Simulation summary

Q: What does rev-vdW-DF2 give for MoWSeTe3 in Pmm2?
A: The energy of mixing from Mo2SeTe3 and W2SeTe3 in the Pmm2 structure is -3.340 meV/atom.